{"formula": "GaNaO2", "sg": "R-3m", "xc": "DFT (r2SCAN)", "electronic permittivity by r2SCAN": 3.29}
{"formula": "Tc2NiO8(001) surface", "sg": "C2/m", "xc": "HSE06, with the vacuum from r2SCAN+rVV10", "ionisation energy by HSE06 [eV]": 9.44, "electron affinity by HSE06 at the most stable face [eV]": 5.27}